Calculated properties

Ca2MgGa3 (space group Cm) by r2SCAN (remark: metallic, and in good metals electrons carry most of the heat) => K/G 1.47, longitudinal speed of sound 4.87 km/s, shear-wave speed cs 2.91 km/s, average sound speed v_avg 3.22 km/s, ΘD 339 K, theoretical minimum κL 0.75 W/(m K)
La3Ni4Cu2 (space group C2/m) by r2SCAN => stiffness coefficient c11 121 GPa, stiffness coefficient c12 64.4 GPa, stiffness coefficient c13 65.5 GPa, stiffness coefficient c22 144 GPa, stiffness coefficient c23 70.5 GPa, stiffness coefficient c33 116 GPa
LaSc₂Au₃ (space group #123) by r2SCAN => bare Drude plasma energy 4.79 eV, minimum unscreened ħω_p over polarizations 2.77 eV, lowest-energy plasmon 11.88 eV, plasmonic FOM (−Re ε/Im ε) at 633 nm 0.34, solar absorptance of an opaque sample 39 %, visible light transmittance of a 10 nm film 37 %
Ca₂CrO₃(PO₄) (space group #8) by HSE06 => calculated smallest direct band-gap energy Eg,dir 2.44 eV